Calculated properties

compound	case	theory	remark	segregation energy from substitutional solution in bulk tungsten (negative when the solute is bound) [eV]
sulfur at the Σ9 (114)[11̄0] symmetric tilt grain boundary in bcc tungsten	substituting on the most open W site, one solute atom per 0.85 nm²	r²SCAN	this method missed its lab check; the solute relaxes over 1 Å off that site	-2.28